DFT results

Q: What does DFT (PBEsol) give for TlLiMg3O4 in Cm (remark: without LO-TO splitting)?
A: The ω_max(Γ) is 616 cm-1.

Task: estimate the HSE06 hybrid DFT result for FeBe3 in P4/mmm ([110] axis strained by +1.6%, remaining dimensions unchanged) (remark: not the ground state; doubtful: it relaxed to a cell whose proportions differ from the given one's by over 8%).
Answer: magnetic moment 0.00 μB per atom